compound	space group	functional	result
MgRhIn4	I4/mcm	r²SCAN	C$_{11}$ 93.9 GPa; C$_{12}$ 59.4 GPa; C$_{13}$ 56.5 GPa; C$_{33}$ 111 GPa; C$_{44}$ 17.2 GPa; C$_{66}$ 25.6 GPa
Ag2 Ce1 Na2 S4	C2/m, monoclinic	r²SCAN	ΔE(VB1–VB2) 0.26 eV
Ti2FeCo3	R-3m	r²SCAN	average Bader charge of Ti 1.31 e; average Bader charge of Fe -0.40 e; average Bader charge of Co -0.74 e
As1 Br5 Rb2	I4mm, tetragonal	r²SCAN+rVV10	formation energy from the elements -1.3 eV per atom
C$_9$H$_8$Cl$_2$O	No. 14	r²SCAN+rVV10	out-of-plane (⊥ ab) electron effective mass m* 1.5 m₀; a-axis electron effective mass 3.6 m₀; b-axis electron effective mass 3.9 m₀
Zr3Mn2Fe	P4/mmm	r²SCAN	saturation magnetic polarisation J$_s$ 0.65 T; spin polarisation P(E$_F$) -29 %
Zr6CBr12	R-3	r²SCAN+rVV10	Zr–C nearest-neighbor distance 2.24 Å; Zr–Br nearest-neighbor distance 2.67 Å
KLiCeBr$_6$	No. 163	r²SCAN+rVV10 shifted to the HSE06 gap	zero-frequency electronic refractive index 1.87; high-frequency dielectric constant ε$_∞$ 3.51; refractive index at a wavelength of 589 nm 2.00; long-wavelength Δn 0.032; Δn(589 nm) 0.048; direct absorption edge (α = 1 μm⁻¹) 2.82 eV
TlAlVF$_6$	No. 74	r²SCAN+U	principal component of the electric field gradient at the vanadium site -1.62 ×10²¹ V/m²; η$_Q$(V) 0.88; absolute value of eQV_zz/h at the vanadium nucleus 2.03 MHz; highest-frequency V NQR line 0.399 MHz
Be$_2$GeSiN$_4$	No. 82	r²SCAN	pressure coefficient of the band gap dE_g/dP -2.6 meV/GPa; calculated change in band gap per unit volumetric strain 0.58 eV; calculated hydrostatic deformation potential of the lowest direct gap (dE/d ln V) -0.07 eV; hydrostatic bulk modulus 223 GPa
La$_2$Pt$_3$AuGe$_4$	No. 115	r²SCAN	C$_{11}$ 200 GPa; C$_{12}$ 72.8 GPa; C$_{13}$ 108 GPa; C$_{33}$ 189 GPa; C$_{44}$ 51.6 GPa; C$_{66}$ 28.9 GPa
Ni9RuAl2	P4/mmm	r²SCAN	volume per atom 11 Å³ per atom